First-principles data

r2SCAN meta-GGA gives Al1 Au4 Ba2 Si3 (space group P-4m2, no. 115) a number of electrons in occupied 5p states per Ba atom of 6.0, a mean energy of the filled barium 5p states measured from the Fermi level of -13.18 eV, a number of electrons in occupied 5d states per Au atom of 9.6, a mean energy of the filled gold 5d states measured from the Fermi level of -5.25 eV, a number of electrons in occupied 3p states per Al atom of 2.4 and a mean energy of the filled aluminum 3p states measured from the Fermi level of -3.35 eV. r2SCAN meta-GGA gives Ag2 F8 Pd1 (space group C2/m, no. 12) a dNN(Pd–F) of 1.92 Å and a dNN(Ag–F) of 2.03 Å. r²SCAN+rVV10 gives Ag1 Ca1 S4 Ta1 (space group Cmcm, no. 63) a dNN(Ta–S) of 2.25 Å, a dNN(Ag–S) of 2.54 Å and a dNN(Ca–S) of 2.80 Å. r2SCAN meta-GGA predicts that As1 Pd6 Sb2 (space group P-62m, no. 189) has a ρ × λ (worst axis) of 13.8 ×10⁻¹⁶ Ω m². r²SCAN+U+rVV10 gives Tl2CuVCl6 (space group P-3m1) an onset of opposite-spin states below the top of the valence band of 0.11 eV and a spin splitting between the conduction band edges of 1.36 eV. r2SCAN meta-GGA gives Fe6 Sc1 Si6 (space group P6/mmm, no. 191) an imaginary part of the interband dielectric function at 0.5 eV of 53, an imaginary part of the interband dielectric function at 0.75 eV of 41, an imaginary part of the interband dielectric function at 1 eV of 37, an imaginary part of the interband dielectric function at 1.25 eV of 28, an imaginary part of the interband dielectric function at 1.5 eV of 22 and an imaginary part of the interband dielectric function at 2 eV of 20. r2SCAN meta-GGA predicts that AgPt2Se4 (space group Fd-3m) has an imaginary part of the interband dielectric function at 0.5 eV of 26, an imaginary part of the interband dielectric function at 0.75 eV of 8.6, an imaginary part of the interband dielectric function at 1 eV of 6.6, an imaginary part of the interband dielectric function at 1.25 eV of 3.7, an imaginary part of the interband dielectric function at 1.5 eV of 7.7 and an imaginary part of the interband dielectric function at 2 eV of 13. r²SCAN+rVV10 predicts that Ac2 Br1 N1 S1 (space group C2/m, no. 12) has a number of electrons in occupied 3p states per S atom of 4.5, a DOS-weighted average of E − E_VBM over occupied S 3p states of -2.18 eV, a number of electrons in occupied 4p states per Br atom of 5.2 and a DOS-weighted average of E − E_VBM over occupied Br 4p states of -3.72 eV. r²SCAN+rVV10 predicts that SrInP (space group Pnma) has a ρ × λ (worst axis) of 260 ×10⁻¹⁶ Ω m². r2SCAN meta-GGA gives Cu2S (space group P43212) a C11 of 151 GPa, a C12 of 89.7 GPa, a C13 of 82.6 GPa, a C33 of 121 GPa, a C44 of 41.7 GPa and a C66 of 25.8 GPa. r2SCAN meta-GGA predicts that Bi1 Cu1 O2 (space group P63/mmc, no. 194) has a C11 of 141 GPa, a C12 of 72.0 GPa, a C13 of 96.9 GPa, a C33 of 205 GPa and a C44 of 8.2 GPa. r²SCAN+rVV10 gives Ba1 Ca2 Mg1 Te4 (space group Cmcm, no. 63) a modulus of rigidity (G) of 14.9 GPa, a modulus of elasticity of 39.2 GPa, a Poisson ratio of 0.32, a density of 4.56 g/cm3, a B of 35.5 GPa and a universal anisotropy index A^U of 3.2. r²SCAN+U+rVV10 shifted to the HSE06 gap predicts that Cl8 Co2 Cs1 Pu1 (space group R32, no. 155) has a direct absorption onset at α = 1 μm⁻¹ of 3.59 eV, a theoretical optical absorption onset relative to Eg of 0.25 eV, a direct absorption onset at α = 10 μm⁻¹ of 5.90 eV, a direct optical absorption coefficient α at λ = 589 nm of 0.00 per μm and an ideal solar cell efficiency for a 0.5 μm thick absorber with direct absorption only of 0.2 %. r2SCAN meta-GGA gives Ni2Pt9Au (space group P4/mmm) a number of electrons in occupied 3d states per Ni atom of 8.7, a mean energy of the filled nickel 3d states measured from the Fermi level of -2.03 eV, a number of electrons in occupied 5d states per Pt atom of 9.0, a mean energy of the filled platinum 5d states measured from the Fermi level of -3.42 eV, a number of electrons in occupied 5d states per Au atom of 9.6 and a mean energy of the filled gold 5d states measured from the Fermi level of -4.50 eV. r2SCAN meta-GGA gives Al1 In1 N2 Zr4 (space group P-6m2, no. 187) a Zr 4d partial density of states at the Fermi level per eV per Zr atom of 0.57, an In 5s partial density of states at the Fermi level per eV per In atom of 0.010, an In 5p partial density of states at the Fermi level per eV per In atom of 0.16, an Al 3p partial density of states at the Fermi level per eV per Al atom of 0.19 and a N 2p partial density of states at the Fermi level per eV per N atom of 0.057. r2SCAN meta-GGA predicts that Ti5InGa2 (space group I4/mcm) has a volume per atom of 17.5 Å³ per atom. r2SCAN meta-GGA gives Ir2O2F3 (space group C2/c) a modulus of rigidity (G) of 54.4 GPa, a modulus of elasticity of 145 GPa, a Poisson ratio of 0.33, a density of 9.91 g/cm3, a B of 143 GPa and a universal anisotropy index A^U of 1.9. r²SCAN+rVV10 predicts that C12H30IN6NaO6 (space group R-3, no. 148) has a conduction-band effective mass of 0.66 m_e. r2SCAN meta-GGA predicts that LiCa2C3H (space group P4/mbm, no. 127) has a magnitude of the Ca quadrupole coupling constant of 2.21 MHz, a highest ν_NQR(Ca) of 0.451 MHz, a Vzz(H) of 0.178 ×10²¹ V/m², an EFG asymmetry parameter η at the H site of 0.00, a magnitude of the H quadrupole coupling constant of 0.012 MHz and a highest ν_NQR(H) of 0.009 MHz. r2SCAN meta-GGA predicts that Be1 Cs1 F3 (space group Pnma, no. 62) has a C44 of 0.2 GPa, a C55 of 7.3 GPa and a C66 of 23.5 GPa. r²SCAN+rVV10 predicts that Br2 S2 Th1 (space group C2/m, no. 12) has a Vzz(Th) of 7.30 ×10²¹ V/m², an EFG asymmetry parameter η at the Th site of 0.24, a magnitude of the Th quadrupole coupling constant of 549 MHz, a highest ν_NQR(Th) of 163 MHz, a Vzz(Br) of -9.21 ×10²¹ V/m² and an EFG asymmetry parameter η at the Br site of 0.74. r2SCAN meta-GGA gives Hf3 N6 Sc1 Y2 (space group C2/m, no. 12) an avg. Bader vol. (Y) of 12.5 Å3, an avg. Bader vol. (Sc) of 9.6 Å3, an avg. Bader vol. (Hf) of 11.1 Å3 and an avg. Bader vol. (N) of 13.6 Å3. r2SCAN meta-GGA gives Hf1 Pd8 (space group I4/mmm, no. 139) a Vzz(Hf) of -0.86 ×10²¹ V/m², an EFG asymmetry parameter η at the Hf site of 0.00, a magnitude of the Hf quadrupole coupling constant of 70.1 MHz and a highest ν_NQR(Hf) of 15.0 MHz. HSE06 hybrid DFT predicts that Ba2ErCu3O7 (space group Pmmm) (remark: 4f moments left out) has a max abs(m) in Cu atomic spheres of 0.65 μB.